At the r²SCAN level, alpha-ZrNCl [Pmmn] shows a formation energy of -2.1 eV/atom. At the r²SCAN level, LiCaSb [P6̄2m, no. 189] shows a formation energy of -1.1 eV/atom. According to GGA-PBEsol, KZn(SO₄)Cl [P4/n, no. 85] has a formation energy of -1.6 eV/atom. At the r²SCAN+rVV10 level, SrMgH₄ [Cmc2₁, no. 36] shows a formation energy of -0.5 eV/atom.